Crystal; Space group; System; Method; Mean atomic volume [Å³ per atom]
titanium nickel germanide TiNiGe; #62; -0.75% biaxial strain parallel to (001); rev-vdW-DF2; 13.9
scandium phosphide ScP2; #191; -; r2SCAN meta-GGA; 16.7